DFT results

CoFe (Cmmm), (010) surface, 15.9 Å film by PBEsol -> workfunction 5.03 eV
B20 AlPt, (001) face, 9.8 Å thick film by PBEsol -> specific surface energy 1.65 J m⁻²